DFT results

Task: estimate the PBEsol ΔSCF on r²SCAN+rVV10 geometries result for a C atom (in a molecule with no bond to the surface; bonded to 3 H and C) of intact adsorbed Si(nPr)(OMe)3 on (101) face of alpha-cristobalite SiO2 carrying 4.9 hydroxyls per square nanometre as single silanols (coverage 0.61 per nm²) (remark: its lab check passed, but had no case like this).
Answer: C 1s binding energy (referenced to the vacuum level of the adsorbate-free surface, calibrated to one measured line) 291.06 eV

Task: estimate the PBEsol ΔSCF on r²SCAN+rVV10 geometries result for a C atom (in C5H5; bonded to H and 2 C; one of 4 alike) of reacted MgCp2 (split into C5H5Mg (on N and Si) and C5H5 (on Si)) on bare β-Si3N4(0001) (coverage 0.67 per nm²) (remark: its lab check passed, but had no case like this; the surface is metastable, as it has a lower form; other products may be lower).
Answer: C 1s binding energy (referenced to the vacuum level of the adsorbate-free surface, calibrated to one measured line) 289.65 eV

Task: estimate the r²SCAN ΔSCF on r²SCAN+rVV10 geometries result for a C atom (in CH3Cl2Si; bonded to 3 H and Si) of reacted SiMeCl3 (split into CH3Cl2Si (on Hf and O) and Cl (on Hf)) on hydroxylated monoclinic HfO2(-111), with 2.3 terminal OH and 2.3 bridging OH per nm² (coverage 0.76 per nm²) (remark: its lab check passed, but had no case like this; other products may be lower).
Answer: C 1s binding energy (referenced to the vacuum level of the adsorbate-free surface, calibrated to one measured line) 289.52 eV

Q: What does RPBE ΔSCF on r²SCAN+rVV10 geometries give for a C atom (bonded to 3 H and C; one of 3 alike) of intact adsorbed (3-aminopropyl)triethoxysilane on 0.25 ML O(hcp)/Ru(0001)-(2×2) (coverage 0.57 per nm²) (remark: its lab check passed, but had no case like this; the hole is probably overscreened in this small cell; a charge-transfer final state, so the main line may lie higher)?
A: The binding energy of the C 1s photoemission line (zero at the Fermi level, calibrated using one measured line) is 286.00 eV.